{"compound": "Ga2Se2Te", "space_group": "I41md", "system": "-1% uniaxial strain along [001]", "method": "PET-OMAD-S (machine-learned potential)", "energy difference ΔE with respect to the unstrained lattice [meV/atom]": 0.263, "applied uniaxial stress (σ > 0 for tension) [GPa]": -0.284}
{"compound": "Pb3 S2 Se3 Sn2", "space_group": "R3m", "system": "-1.5% biaxial strain in the (11-20) plane", "method": "SevenNet-0 (machine-learned potential)", "atomic volume [Å³/atom]": 27.6}
{"compound": "As2 Ge1 Mg1", "space_group": "Pna21", "method": "vdW-DF-cx", "directional harmonic mean hole mass ⟨1/m_h*⟩⁻¹ [m₀]": 0.155}
{"compound": "Ga1 In1 Sr1 Zn2", "space_group": "I4mm", "method": "DFT-r2SCAN", "atomic volume [Å³/atom]": 22.1}
{"compound": "Nb1 Si2", "space_group": "Cmcm", "system": "+1.2% biaxial strain in the (001) plane", "method": "DFT-r2SCAN", "maximum first-shell bond length around niobium [Å]": 3.016, "out-of-plane strain normal to (001) [%]": -0.704}
{"compound": "Zr2AuCd", "space_group": "P4mm", "method": "SevenNet-0 (machine-learned potential)", "C44 [GPa]": 24.16, "polycrystalline Poisson's ratio ν (Hill average)": 0.397, "longitudinal wave velocity of the polycrystalline aggregate [km s⁻¹]": 3.573, "shear sound speed (polycrystalline) [km s⁻¹]": 1.480, "elastic Debye temperature θ_D [K]": 180.2}
{"compound": "ordered LaRuSi0.25Ge0.75", "space_group": "I4mm", "method": "DFT-PBEsol", "longitudinal wave velocity of the polycrystalline aggregate [km s⁻¹]": 4.089, "shear sound speed (polycrystalline) [km s⁻¹]": 2.226, "elastic Debye temperature θ_D [K]": 266.9}
{"compound": "Ga1 Sb1 Si1", "space_group": "P-3m1", "method": "DFT-PBEsol", "lowest zone-center optical phonon frequency (negative if imaginary) [cm^-1]": 39.93}
{"compound": "Ag1 Pd1 Sc1 Y1", "space_group": "Amm2", "method": "PET-OMat-S (machine-learned potential)", "remark": "without LO-TO splitting", "maximum zone-center phonon frequency (no LO-TO splitting) [cm^-1]": 202}
{"compound": "In1 N1", "space_group": "F-43m", "measured": "band gap = 0.61 eV (zincblende, direct)", "method": "DFT-HSE06", "computed band gap [eV]": 0.48}
{"compound": "B1 Co1 Pt1 Y2", "space_group": "P4/mmm", "system": "-1.5% biaxial strain in the (110) plane", "method": "MACE-MPA-0 (machine-learned potential)", "atomic volume [Å³/atom]": 18.2}
{"compound": "Na2CdSnO4", "space_group": "I-4", "method": "MACE-MPA-0 (machine-learned potential)", "bulk modulus [GPa]": 52}
{"compound": "Ag1 In1 Na2 Se2", "space_group": "P-6m2", "method": "DFT-HSE06", "E_form [eV atom⁻¹]": -0.52}
{"compound": "ordered InAs0.875Sb0.125", "space_group": "P-4m2", "method": "DFT-PBEsol", "remark": "without LO-TO splitting", "maximum zone-center phonon frequency (no LO-TO splitting) [cm^-1]": 217}
{"compound": "Au1 La2", "space_group": "Fm-3m", "method": "DFT-HSE06", "lowest zone-center optical phonon frequency (negative if imaginary) [cm^-1]": 72.37}
{"compound": "ordered Rb0.5Li0.5Cl", "space_group": "P4/nmm", "method": "DFT (LDA)", "computed minimum vertical band gap [eV]": 5.195}